Compound, Case, Theory, Remark, Parent-crystal ΔE vs. bulk monoclinic (P21/c) [meV per cation]
"slab model of the tetragonal Hf0.5Zr0.5O2 (112) surface (P42/nmc, free-standing, 8 cation layers)", "3 NH3 adsorbed on each side of the slab per 37 Å² cell, Hf and Zr on alternating planes, indexed to a 3.6 × 3.6 × 5.2 Å bulk cell", PBEsol on r2SCAN+rVV10 geometries, not checked against measurements, 106.6
unsupported 6-cation-layer (001) slab cleaved from ferroelectric o-HfO2 (Pca21), "[001] polar axis, two-sided H2O adsorption, 4 per side per 26 Å² cell, sides defined by the as-cut polarization", r2SCAN on r2SCAN+rVV10 geometries, not checked against measurements, 61.7